DFT results

* BaPt2Sb2 [P4/nmm, #129]: r2SCAN meta-GGA ρ_calc 10.5 g/cm^3
* zinc oxysulfate [P21/m, #11]: r2SCAN meta-GGA ρ_calc 3.89 g/cm^3
* V3WO4(PO4)4 [P2, #3]: r²SCAN+U+rVV10 ρ_calc 4.22 g/cm^3
* YSbOSe2 [P4/nmm, #129]: r²SCAN+rVV10 ρ_calc 5.72 g/cm^3
* MoNi5Pt6 [Cmmm, #65]: r2SCAN meta-GGA ρ_calc 16.1 g/cm^3
* La2Cu3InSn4 [P-4m2, #115]: r2SCAN meta-GGA ρ_calc 7.66 g/cm^3
* Y2Ni3PtSi4 [P-4m2, #115]: r2SCAN meta-GGA ρ_calc 7.24 g/cm^3
* CeTiO3Br [C2/m, #12]: r²SCAN+U ρ_calc 5.06 g/cm^3
* Na2U3S8 [C2/m]: r²SCAN+rVV10 ρ_calc 4.78 g/cm^3
* AuSbO4 [Cmmm, #65]: r²SCAN+rVV10 ρ_calc 7.70 g/cm^3
* alpha′-calcium borohydride: r2SCAN meta-GGA ρ_calc 1.05 g/cm^3; vs lab value: Ca(BH4)2 (phase not stated): density = 1.069 g/cm³
* Ce3Si2S8Cl [C2/c, #15]: r2SCAN meta-GGA ρ_calc 3.83 g/cm^3; vs lab value: density = 3.904 g/cm³ (monoclinic, single crystal, X-ray density)